Simulation summary

Crystal & System & Method & Remark & Result \\
\hline
gaseous HCNH & name: iminomethyl radical & binary-encounter-Bethe (BEB) theory on G0W0 levels//ωB97X-D3(BJ) & not checked against measurements & kiz (Maxwellian, Te = 2 eV) 1.3e-16 m³/s; kiz (Maxwellian, Te = 3 eV) 9.3e-16 m³/s; kiz (Maxwellian, Te = 5 eV) 5.8e-15 m³/s; kiz (Maxwellian, Te = 10 eV) 3e-14 m³/s \\
gaseous MgH(NEt2) & name: (diethylamido)hydridomagnesium & binary-encounter-Bethe (BEB) theory on G0W0 levels//ωB97X-D3(BJ) & not checked against measurements & kiz (Maxwellian, Te = 2 eV) 8.2e-16 m³/s; kiz (Maxwellian, Te = 3 eV) 5.2e-15 m³/s; kiz (Maxwellian, Te = 5 eV) 2.9e-14 m³/s; kiz (Maxwellian, Te = 10 eV) 1.4e-13 m³/s \\
gaseous NiHF & name: fluorohydridonickel & binary-encounter-Bethe (BEB) theory on Hartree-Fock orbitals with an ωB97M-V threshold & not checked against measurements; its ionization threshold is unsure & kiz (Maxwellian, Te = 2 eV) 4.8e-17 m³/s \\
gaseous SnMe3(NiPr2) & name: (diisopropylamido)trimethyltin & binary-encounter-Bethe (BEB) theory on G0W0 levels//ωB97X-D3(BJ) & not checked against measurements & kiz (Maxwellian, Te = 2 eV) 1.1e-15 m³/s; kiz (Maxwellian, Te = 3 eV) 7.8e-15 m³/s; kiz (Maxwellian, Te = 5 eV) 4.9e-14 m³/s; kiz (Maxwellian, Te = 10 eV) 2.5e-13 m³/s \\
gaseous CoCp(C2Me2)(CO) & name: (2-butyne)(carbonyl)(cyclopentadienyl)cobalt & binary-encounter-Bethe (BEB) theory on G0W0 levels//ωB97X-D3(BJ) & not checked against measurements & kiz (Maxwellian, Te = 2 eV) 1.4e-15 m³/s; kiz (Maxwellian, Te = 3 eV) 8.2e-15 m³/s; kiz (Maxwellian, Te = 5 eV) 4.4e-14 m³/s; kiz (Maxwellian, Te = 10 eV) 2.1e-13 m³/s \\
gaseous MnCp2 & name: bis(cyclopentadienyl)manganese & binary-encounter-Bethe (BEB) theory on G0W0 levels//ωB97X-D3(BJ) & not checked against measurements; a ground state's spin is unsure & kiz (Maxwellian, Te = 2 eV) 1.7e-15 m³/s; kiz (Maxwellian, Te = 3 eV) 9.7e-15 m³/s; kiz (Maxwellian, Te = 5 eV) 4.9e-14 m³/s; kiz (Maxwellian, Te = 10 eV) 2.2e-13 m³/s \\
gaseous SiCl3(OCH2CF3) & name: trichloro(2,2,2-trifluoroethoxy)silane & binary-encounter-Bethe (BEB) theory on G0W0 levels//ωB97X-D3(BJ) & not checked against measurements & kiz (Maxwellian, Te = 2 eV) 1.7e-16 m³/s; kiz (Maxwellian, Te = 3 eV) 2e-15 m³/s; kiz (Maxwellian, Te = 5 eV) 1.8e-14 m³/s; kiz (Maxwellian, Te = 10 eV) 1.1e-13 m³/s \\
gaseous BCl2(O2CH) & name: dichloro(formato)borane & binary-encounter-Bethe (BEB) theory on G0W0 levels//ωB97X-D3(BJ) & not checked against measurements & kiz (Maxwellian, Te = 2 eV) 1.3e-16 m³/s; kiz (Maxwellian, Te = 3 eV) 1.5e-15 m³/s; kiz (Maxwellian, Te = 5 eV) 1.2e-14 m³/s; kiz (Maxwellian, Te = 10 eV) 7.6e-14 m³/s \\
gaseous SiH2I2 & name: diiodosilane & binary-encounter-Bethe (BEB) theory on G0W0 levels//ωB97X-D3(BJ) & not checked against measurements & kiz (Maxwellian, Te = 2 eV) 7e-16 m³/s; kiz (Maxwellian, Te = 3 eV) 5.2e-15 m³/s; kiz (Maxwellian, Te = 5 eV) 3e-14 m³/s; kiz (Maxwellian, Te = 10 eV) 1.3e-13 m³/s \\
gaseous InCl2(NSi2H6) & name: dichloro(disilylamido)indium & binary-encounter-Bethe (BEB) theory on G0W0 levels//ωB97X-D3(BJ) & not checked against measurements & kiz (Maxwellian, Te = 2 eV) 4e-16 m³/s; kiz (Maxwellian, Te = 3 eV) 3.9e-15 m³/s; kiz (Maxwellian, Te = 5 eV) 2.8e-14 m³/s; kiz (Maxwellian, Te = 10 eV) 1.5e-13 m³/s \\
gaseous Ru(CO)(PF3) & name: carbonyl(trifluorophosphine)ruthenium & binary-encounter-Bethe (BEB) theory on G0W0 levels//ωB97X-D3(BJ) & not checked against measurements; a ground state's spin is unsure & kiz (Maxwellian, Te = 2 eV) 9.4e-16 m³/s; kiz (Maxwellian, Te = 3 eV) 5.2e-15 m³/s; kiz (Maxwellian, Te = 5 eV) 2.6e-14 m³/s; kiz (Maxwellian, Te = 10 eV) 1.1e-13 m³/s \\
gaseous TeH(NHMe) & name: hydrido(methylamido)tellurium & binary-encounter-Bethe (BEB) theory on G0W0 levels//ωB97X-D3(BJ) & not checked against measurements & kiz (Maxwellian, Te = 2 eV) 7.5e-16 m³/s; kiz (Maxwellian, Te = 3 eV) 4.6e-15 m³/s; kiz (Maxwellian, Te = 5 eV) 2.3e-14 m³/s; kiz (Maxwellian, Te = 10 eV) 9.9e-14 m³/s \\